Computed values

Task: estimate the DFT (r2SCAN) result for Bi diffusion along the coincidence interface of Cu(111) with bcc Ta(110) (matched at 14:10 surface cells, rotated by 10.2°, Ta strained by 3.1% and -2.7%) (remark: this method missed its lab check; an idealized interface).
Answer: E(substitutional Bi) − E(most stable Bi state there) 0.01 eV and relative energy of the substitutional Bi–vacancy pair on Cu sites, referenced to the most stable Bi state there 0.00 eV